DFT results

According to DFT-r2SCAN, an O atom (bonded to 3 In; 2.95 Å from the defect) at interstitial H (charge +1; as a hydroxyl; nearest metals Ga at 2.5 Å, In at 2.7 Å, Ga at 2.9 Å, Ga at 3.2 Å and In at 3.2 Å) in a-In-Ga-O (cation ratio In:Ga = 3:1) (remark: such values missed their lab check; a learned potential made the glass) has a C_Q(¹⁷O) of 3.81 MHz and a quadrupolar asymmetry parameter η_Q of 0.27.
According to DFT-r2SCAN, an O atom (bonded to 3 In and 1 Zn; 2.46 Å from the defect) at an O vacancy (charge +2; the missing O was bonded to 3 In and 1 Ga; nearest metals In at 2.2 Å, Ga at 2.4 Å, In at 2.4 Å, In at 2.6 Å and Ga at 3.4 Å) in amorphous InGaZnO4 (a-InGaZnO4) (remark: such values missed their lab check; a learned potential made the glass) has a C_Q(¹⁷O) of 2.55 MHz and a quadrupolar asymmetry parameter η_Q of 0.67.
According to HSE06 on r2SCAN geometries, an O atom (bonded to 3 Ga at 1.86 to 1.90 Å) (the 3rd highest in coupling of 3 such) in a-Ga-Zn-O (cation ratio Ga:Zn = 5:1) (defect-free, quenched sample 2) (remark: such values missed their lab check; a learned potential made the glass) has a C_Q(¹⁷O) of 4.77 MHz.
According to LAK on r2SCAN geometries, an O atom (bonded to 1 Ga and 2 Zn; 3.74 Å from the defect) at interstitial H (charge -1; as a hydroxyl; nearest metals Ga at 2.4 Å, Zn at 2.4 Å, Ga at 2.7 Å, Ga at 2.8 Å and Ga at 2.8 Å) in a-Ga-Zn-O (cation ratio Ga:Zn = 1:1) (remark: such values missed their lab check; a learned potential made the glass; metals trap two of the electrons, and in HSE06 such forms are almost never as stable as charge +1; includes a lasting rearrangement of the glass) has a C_Q(¹⁷O) of 4.57 MHz.